First-principles data

F-terminated amorphous SiO2 (4.1 F nm⁻²), surface F atom (bonded to Si, and to Al of the adsorbate; 0.5 Å below the adsorbate-free surface's top heavy atom) beside reacted AlMe3 (split into C2H6Al (on F and O) and CH3 (on Si)), adsorbed at an areal density of 0.69/nm²; r2SCAN+rVV10 (remark: one small patch, and a learned potential made the glass; the surface is metastable, as it has a lower form; other products may be lower); bond length F-Si 1.61 Å; bond length F-Al (to the adsorbate) 2.09 Å
bare Si(100) in the p(2×2) buckled-dimer reconstruction, F atom (bonded to Si of the surface; one of 2 alike) of reacted XeF2 (split into Xe (with no bond to the surface) and 2 × F (on Si)), adsorbed at an areal density of 0.85/nm²; r2SCAN+rVV10 (remark: other products may be lower); bond length F-Si (to the surface) 1.61 Å; height above the adsorbate-free surface's top heavy atom 1.2 Å
hafnon (HfSiO4), F substitutional on O adjacent to a Ti substitutional on Hf, q = +1, point group Cs; DFT-r2SCAN; bond length F-Si (at the defect) 1.653 Å; net spin moment 0 μB